DFT results

Calculations on the (11-20) surface of BaCaS2 (P63/mmc) (10.4 Å film) with GGA-PBEsol yield an ionization potential of 3.86 eV. With r²SCAN, we obtain for the Hf-Ga compound Hf5Ga3 (P63/mcm, no. 193) a N(E) within ~0.4 eV of EF of 0.643 states/eV per atom. Calculations on a neutral V_S center in MgCdSTe (I212121, no. 24) (relative to the pure elements, supercell of 32 atoms) with PBEsol+D3 yield an E_form of 3.18 eV. Calculations on a Pb_Ni center in V-Ni compound V3Ni (Pm-3n, no. 223) (1 out of 8) with r²SCAN yield a substitution energy E_sub of 2.35 eV. Calculations on a (100) slab of copper indium sulfide (Pnma, no. 62) (t_film = 12.8 Å) with HSE yield an electron affinity of 4.65 eV. In experiments on CuInS2 (chalcopyrite, I-42d), the electron affinity is 4.04 eV. Calculations on a 2D sheet of indium gallium selenide (InGa3Se4) (P2/m, no. 10) (number of layers: 1) with rVV10 (remark: doubtful) yield an ionization potential of 5.99 eV. With WC, we obtain for a (010) slab of calcium arsenide (CaAs2) (P21/m, no. 11) (t_film = 3.8 Å) a vacuum work function of 4.02 eV. With SevenNet-0 (machine-learned potential), we obtain for a neutral Mg vacancy in RbMgBi (P4/nmm) (24-atom cell, from the pure elements) an E_form of 1.09 eV. With r²SCAN, we obtain for a (110) slab of Sc-Zr-In compound Sc5ZrIn4 (P4/mmm, no. 123) (t_film = 9.3 Å) a vacuum work function of 3.71 eV. Calculations on the (110) surface of BaNb2O6 (C2/m) (10.8 Å film) with DFT-LDA yield an electron affinity of 3.08 eV. Calculations on Al6PAsSb4 (P1, no. 1) with DD-r2SCANH yield a theoretical widest gap in the density of states around EF of 1.625 eV and a theoretical energy of the lowest unoccupied state relative to the highest occupied state of 1.625 eV. Calculations on a Ni_Mn center (4-fold site) in yttrium manganese sulfide (Y3Mn3S8) (R-3m, no. 166) (1 out of 6) with GGA-PBEsol (remark: not the ground state) yield a lattice parameter a of 7.558 angstrom, a c lattice constant of 18.14 angstrom, an average of the 4 shortest interatomic distances from the doping site of 2.290 angstrom and a relative variation of the volume per atom of -2.588 %. With HSE, we obtain for a (11-20) slab of MgCd2S2Te (P3m1, no. 156) (t_film = 4.2 Å) an E_surf of 0.25 J m-2. Calculations on a Lu_Mo center in D019 MoIr3 (1 out of 6) with r²SCAN yield a N(E) within ~0.4 eV of EF of 0.522 states/eV per atom. Calculations on a (010) slab of In5P4Sb (Cm, no. 8) (t_film = 4.2 Å) with r2SCAN+D3(BJ)-ATM yield an E_surf of 0.60 J m-2. Calculations on a neutral V_Si center (next to 1 Nb, 5 Si and 4 Ti) in hafnium titanium niobium silicide (HfTiNbSi6) (Cm, no. 8) (relative to the pure elements, supercell of 36 atoms) with GGA-PBEsol yield an E_form of 2.47 eV.